a contact between two silicon-terminated (111) faces of fluorite-phase CoSi$_2$ with 11.4 fluorine atoms per square nanometer in between (stacking from bottom to top, close-packed rows parallel, leads aligned) was studied in LAK + Landauer transport (remark: the same calculation in r2SCAN missed its lab check on sharp joins of pure metals; an idealized interface; tunneling, so only an order of magnitude; a lower structure may exist), where its resistance-area product equals 263 fΩ m², its mean probability of electron backscattering at the interface equals 99.5 % and its areal Landauer conductance equals 0.003784 ×10¹⁵ S/m².